Computed values

ordered Hf₀.₅Zr₀.₅O₂ (space group #65), Ca_Hf center
functional: hybrid DFT (HSE06)
remark: a further charge may be stable
maximum stable charge state: 1 e
lower end of the stable charge-state range: -2 e

zircon-type HfSiO₄, Fe_Si center
functional: r2SCAN with HSE06 band edges
remark: a further charge may be stable; this method missed its lab check
maximum stable charge state: 2 e

Bi1 Sb1 Te3 (space group #10), Cu_Bi center, ordered phase of the alloy
functional: r2SCAN+rVV10 with HSE06 band edges
remark: a further charge may be stable; this method missed its lab check
maximum stable charge state: 0.00 e
lower end of the stable charge-state range: -2 e

FeSi-type RuSi, Liᵢ center
functional: r2SCAN with HSE06 band edges
remark: a lower state may be missing; a further charge may be stable; this method missed its lab check
maximum stable charge state: 1 e
lower end of the stable charge-state range: 0.00 e

InAl3As4 (space group P-43m), interstitial B, an ordered alloy
functional: r2SCAN with HSE06 band edges
remark: a charge may not be stable; a lower state may be missing; a further charge may be stable
maximum stable charge state: 3 e

ordered Ga₀.₂₅Al₀.₇₅P (space group #215), W_Ga center, ordered phase of the alloy
functional: hybrid DFT (HSE06)
maximum stable charge state: 1 e
lower end of the stable charge-state range: -1 e

ordered In₀.₂₅Al₀.₇₅P (space group #215), Ba_Al center, ordered phase of the alloy
functional: DD-RSH-CAM
remark: this method missed its lab check
maximum stable charge state: 2 e
lower end of the stable charge-state range: -1 e

rock-salt PbSe, C_Se center
functional: r2SCAN+rVV10 with HSE06 band edges
remark: a further charge may be stable; this method missed its lab check
maximum stable charge state: 0.00 e
lower end of the stable charge-state range: -2 e